DFT results

compound  space group  functional  remark  result
CaAu2Al  Pnma  vdW-DF2  doubtful: it includes the strain energy of another functional's geometry  formation energy -0.74 eV/atom
Sc3BiTe2  I4/mmm  HSE06  doubtful: it includes the strain energy of another functional's geometry  formation energy -1.12 eV/atom
Fe2PdNi  I4/mmm  MACE-MPA-0 (machine-learned potential)  -  bulk modulus 161 GPa
Nb3W4Mo  P4mm  MACE-MPA-0 (machine-learned potential)  -  lowest optical phonon at the zone centre (negative if imaginary) 53.94 cm⁻¹